Calculated properties

4H-SiC (P63mc, no. 186), Ag_{Si}, 4H polytype, charge -2, spin 1/2, on the hexagonal site of Si, about C1 symmetry, nucleus: Si with 4 C at 1.84 to 1.90 Å, 1.84 Å from the atom with the most spin; HSE06 (remark: rough, as it's sensitive to the k-mesh; the isotropic part lacks core polarization); Fermi-contact hyperfine coupling a for silicon-29 22.1 MHz; anisotropic part b of the silicon-29 hyperfine interaction (where A∥ = a + 2b) -0.72 MHz